CoIr2Nb (P4/mmm) by hybrid DFT (HSE06) → compression modulus 319 GPa
double perovskite Ba2CoO6W by DFT-PBEsol → compression modulus 149 GPa